Calculated properties

Within r²SCAN ΔSCF on r²SCAN+rVV10 geometries, a surface Ru atom (bonded to 9 Ru, and to Co of the adsorbate; level with the adsorbate-free surface's top heavy atom) beside reacted CoCp(CO)2 (split into C6H5CoO (on Ru) and CO (on Ru)) on bare Ru(0001) (coverage 0.99 per nm²) (remark: its lab check passed, but had no case like this; other products may be lower) is found to have a core-level Ru 3d5/2 binding energy (from the Fermi level, calibrated to one measured line) of 279.76 eV, a core-level Ru 3d5/2 binding-energy shift (relative to the substrate's own line) of -0.23 eV, an initial-state part of the Ru 3d5/2 shift (relative to the substrate's own line) of -0.17 eV and a final-state (screening) part of the Ru 3d5/2 shift (relative to the substrate's own line) of -0.06 eV.